{"formula": "EuPtBr6", "sg": "C2/c", "xc": "r²SCAN+rVV10", "nearest-neighbour bond length d(Pt–Br) [Å]": 2.48, "nearest-neighbour bond length d(Eu–Br) [Å]": 3.05}
{"formula": "Ti2Ni3Zn", "sg": "P-3m1", "xc": "DFT-r2SCAN", "K0 [GPa]": 172}
{"formula": "α-SrGe(PO4)2", "xc": "GW (G0W0 from r²SCAN)", "calculated band gap [eV]": 8.03}
{"formula": "Zr3Pt4Zn2", "sg": "C2/m", "xc": "DFT-r2SCAN", "4d-projected electron count per Zr site in the occupied bands": 3.0, "occupied Zr 4d band center relative to the Fermi level [eV]": -2.98, "5d-projected electron count per Pt site in the occupied bands": 9.0, "occupied Pt 5d band center relative to the Fermi level [eV]": -3.82, "3d-projected electron count per Zn site in the occupied bands": 10, "occupied Zn 3d band center relative to the Fermi level [eV]": -7.54}
{"formula": "Ti3Fe2Ru", "sg": "P4/mmm", "xc": "DFT-r2SCAN", "interband part of Im ε(ω) at a photon energy of 3 eV": 29, "interband part of Im ε(ω) at a photon energy of 5 eV": 13}
{"formula": "AgZn15", "sg": "P-6m2", "xc": "DFT-r2SCAN", "heat of formation [eV/atom]": -0.01}
{"formula": "GaAl4", "sg": "R-3m", "xc": "DFT-r2SCAN", "CIE 1976 lightness": 96, "redness (a*)": 0.00, "b* value": -1, "chroma (C*ab)": 1}
{"formula": "K3CmV2O8", "sg": "P21/m", "xc": "DFT-r2SCAN", "3d-projected electron count per V site in the occupied bands": 3.0, "occupied V 3d band centre relative to the VBM [eV]": -3.41, "2p-projected electron count per O site in the occupied bands": 4.9, "occupied O 2p band centre relative to the VBM [eV]": -2.36}
{"formula": "C14H8Mn2N2O10", "sg": "P21/c", "xc": "r²SCAN+rVV10 shifted to the HSE06 gap", "n (λ = 589 nm, E at 14° to a)": 1.71, "refractive index for 589 nm light polarised parallel to the b-axis": 1.74, "refractive index at 589 nm at 47° to the c axis": 2.00}
{"formula": "t-aluminum trifluoride", "xc": "DFT-r2SCAN", "hole effective mass in the ab plane [m0]": 3.7, "mh* along c [m0]": 19}
{"formula": "RhPtIn4", "sg": "P4/mmm", "xc": "DFT-r2SCAN", "interband part of Im ε(ω) at a photon energy of 0.5 eV": 47, "interband part of Im ε(ω) at a photon energy of 0.75 eV": 31, "interband part of Im ε(ω) at a photon energy of 1 eV": 23, "interband part of Im ε(ω) at a photon energy of 1.25 eV": 14, "interband part of Im ε(ω) at a photon energy of 1.5 eV": 7.5, "interband part of Im ε(ω) at a photon energy of 2 eV": 5.9}
{"formula": "K2GePoO6", "sg": "R3", "xc": "DFT-r2SCAN", "hole effective mass in the ab plane [m0]": 7.5}